| crystal | functional | remark | result |
|---|---|---|---|
| one S atom on free-standing graphene with a six-atom hole (one ring) whose 6 rim atoms each carry one F | r2SCAN+rVV10 | the atom probably desorbs more easily than it passes | ΔZPE of the barrier for passing through the sheet, from the landing site -0.01 eV |
| one H atom on free-standing monolayer h-BN with a six-atom hole (one ring) whose 6 rim atoms each carry one H | r2SCAN+rVV10 | a lower path may be missing; changing places with one of the sheet's atoms may be far easier; changing places with one of the sheet's atoms is probably far easier | ΔZPE of the barrier for passing through the sheet, from the landing site -0.17 eV |
| one Br atom on suspended single-layer 1H-MoS2 with one upper-face S replaced by O | r2SCAN+rVV10 | bonds of the sheet break open; new bonds form within the sheet; the atom probably desorbs more easily than it passes | zero-point correction to the barrier to pass through the sheet from where it lands (from above) 0.02 eV |
| one H atom on free-standing graphene with a 21.8° tilt boundary of pentagons and heptagons | r2SCAN+rVV10 | bonds of the sheet break open; the atom probably desorbs more easily than it passes | ΔZPE of the barrier for passing through the sheet, from the landing site -0.09 eV |